First-principles data

Compound & System & Functional & Calculated smallest direct gap [eV] \\
\hline
ordered In$_{0.5}$Ga$_{0.5}$Te & 2D sheet & PBE+D3 & 1.356 \\